First-principles data

Q: What does PBEsol on HSE06 geometries give for the mean line of the regular C atoms inside the 4H-SiC in a stack of nitrided SiO2 layer on (11-20)-oriented 4H-SiC (remark: one small model of the interface)?
A: The standard deviation over atoms of the initial-state C 1s shift is 0.06 eV.